DFT results

Crystal & Symmetry & Functional & Result \\
\hline
SrFeN$_{2}$ & P-1 & r2SCAN meta-GGA & rigidity modulus 25.7 GPa; elastic modulus 69.8 GPa; Poisson's ratio (μ) 0.36; crystallographic density D$_{x}$ 4.96 g/cm³; bulk modulus 72.4 GPa; Ranganathan–Ostoja-Starzewski anisotropy index 5.3 \\
La$_{2}$Mg$_{5}$Zn$_{12}$ & R-3m & r2SCAN meta-GGA & CIELAB lightness L* 87; colour parameter a* -2; yellowness (b*) 5; CIELAB chroma 5 \\
SrRhIrSn$_{2}$ & P4/nmm & r2SCAN meta-GGA & K$_{0}$ 109 GPa \\
Cs$_{3}$AuI$_{2}$ & Immm & HSE06 hybrid DFT & calculated E$_{gap}$ 3.81 eV \\
CaAg$_{2}$In$_{2}$ & C2/m & r2SCAN meta-GGA & Ca-3d N(E$_{F}$) per eV per Ca atom 0.39; Ag-4d N(E$_{F}$) per eV per Ag atom 0.047; In-5s N(E$_{F}$) per eV per In atom 0.080; In-5p N(E$_{F}$) per eV per In atom 0.61 \\
Sr$_{2}$MgPt$_{4}$Ga$_{3}$ & P-4m2 & r2SCAN meta-GGA & reflectivity at 450 nm 51 %; reflectivity at 550 nm 60 %; reflectivity at 633 nm 63 %; reflectivity at 650 nm 65 % \\
Ra$_{2}$BiAmO$_{6}$ & C2/m & r2SCAN meta-GGA & density-of-states mass of conduction electrons 5.4 m₀; electron effective density of states (Nc) at 300 K 3.2e+20 cm⁻³; energy separation to the next conduction band of the same spin 0.09 eV; hole effective mass m$_{h}$* 0.79 m₀; valence band DOS mass 0.84 m₀; hole effective density of states (Nv) at 300 K 1.9e+19 cm⁻³ \\
LaBiS$_{3}$ & P2$_{1}$/m & r2SCAN+rVV10 & single-crystal elastic constant C44 25.5 GPa; single-crystal elastic constant C55 14.0 GPa; single-crystal elastic constant C66 42.7 GPa; single-crystal elastic constant C15 -7.2 GPa; single-crystal elastic constant C25 -2.1 GPa; single-crystal elastic constant C35 -8.3 GPa \\
ErNiC$_{2}$ & Amm2 & r2SCAN meta-GGA & reflectivity at 450 nm 32 %; reflectivity at 550 nm 40 %; reflectivity at 633 nm 44 %; reflectivity at 650 nm 45 % \\
C12H10MnN4O10 & C2/c & r2SCAN+rVV10 & K$_{0}$ 27 GPa \\
Np2H2I3Cl & P3m1 & r2SCAN+rVV10 & hole effective density of states (Nv) at 300 K 5.3e+20 cm⁻³; valence-band separation E$_{v1}$ − E$_{v2}$ within the VBM spin channel 0.00 eV; separation of the valence-band edges of the two spin channels 1.61 eV \\
TbIr3B2 & P6/mmm & r2SCAN meta-GGA & ε″ (interband, 3 eV) 19; ε″ (interband, 5 eV) 11 \\